Computed values

[r2SCAN meta-GGA] Zr2TiN2 in C2/m, monoclinic, (100) slab, 9.2 Å thin film: WF = 2.86 eV
[DFT (PBEsol)] LaNiCuSi2, (100)-oriented film, slab thickness of about 8 Å, surface indexed in the ordered cell: WF = 3.91 eV
[r2SCAN meta-GGA] Zr5MnSb2 in I4/mcm, tetragonal, (100) slab, 11.0 Å thin film: density of states within about 0.2 eV of the Fermi energy = 0.727 states/eV per atom, spin polarisation in the vicinity of the Fermi level = 19.02 %, largest single-site spin moment (m_max) = 1.942 Bohr magnetons
[HISS] Zr2TiPdNi3As4 in Pm, Pt substituting for Pd, 1 in 4: theoretical energy gap between occupied and unoccupied states = 0.000 eV